Simulation summary

## WSeTe on PtTeSe
r²SCAN+rVV10 with HSE06 band edges results
remark: unreliable, as it has next to no gap; this method failed a lab check: barrier for holes
hole barrier from the lower sheet into the upper: -0.771 eV

## 1L-CaFI/1L-MoSe₂
r²SCAN+rVV10 with HSE06 band edges results
remark: this method failed a lab check: barrier for holes
hole barrier from the lower sheet into the upper: 1.44 eV

## 1L-MoSeTe/1L-Bi₂Te₂S
r²SCAN+rVV10 with HSE06 band edges results
remark: unreliable, as it has next to no gap; this method failed a lab check: barrier for holes
hole barrier from the lower sheet into the upper: -0.614 eV

## 1L-GeSe/1L-InSe
r²SCAN+rVV10 with HSE06 band edges results
remark: this method failed a lab check: barrier for holes
hole barrier from the lower sheet into the upper: -1.45 eV

## 1L-Mo₀.₂₅W₀.₇₅Se₂/1L-PtTeSe
r²SCAN+rVV10 with HSE06 band edges results
remark: this method failed a lab check: barrier for holes
hole barrier from the lower sheet into the upper: -0.258 eV

## ScOBr on CdI2
r²SCAN+rVV10 with HSE06 band edges results
remark: this method failed a lab check: barrier for holes
hole barrier from the lower sheet into the upper: 1.45 eV

## 1L-LaOBr/1L-antimonene
r²SCAN+rVV10 with HSE06 band edges results
remark: this method failed a lab check: barrier for holes
hole barrier from the lower sheet into the upper: 3.06 eV

## 1L-WTeS/1L-HfSe₂
r²SCAN+rVV10 with HSE06 band edges results
remark: this method failed a lab check: barrier for holes
hole barrier from the lower sheet into the upper: 0.153 eV

## 1L-WSSe/1L-WSi₂N₄
r²SCAN+rVV10 with HSE06 band edges results
remark: this method failed a lab check: barrier for holes
hole barrier from the lower sheet into the upper: -0.499 eV

## 1L-GaSe/1L-WTeS
r²SCAN+rVV10 with HSE06 band edges results
remark: this method failed a lab check: barrier for holes
hole barrier from the lower sheet into the upper: 0.312 eV

## 1L-PbI₂/1L-GaSe
r²SCAN+rVV10 with HSE06 band edges results
remark: this method failed a lab check: barrier for holes
hole barrier from the lower sheet into the upper: 0.456 eV

## 1L-WSSe/1L-HfSeS
r²SCAN+rVV10 with HSE06 band edges results
remark: this method failed a lab check: barrier for holes
hole barrier from the lower sheet into the upper: -0.897 eV

## 1L-SnS/1L-Mo₀.₇₅W₀.₂₅Se₂
r²SCAN+rVV10 with HSE06 band edges results
remark: this method failed a lab check: barrier for holes
hole barrier from the lower sheet into the upper: -0.365 eV

## 1L-WSe₂/1L-SnSe₂
r²SCAN+rVV10 with HSE06 band edges results
remark: this method failed a lab check: barrier for holes
hole barrier from the lower sheet into the upper: -1.22 eV

## 1L-SnS₂/1L-BiOBr
r²SCAN+rVV10 with HSE06 band edges results
remark: this method failed a lab check: barrier for holes
hole barrier from the lower sheet into the upper: -0.557 eV

## PtSSe on ZrSe2
r²SCAN+rVV10 with HSE06 band edges results
remark: this method failed a lab check: barrier for holes
hole barrier from the lower sheet into the upper: 0.0721 eV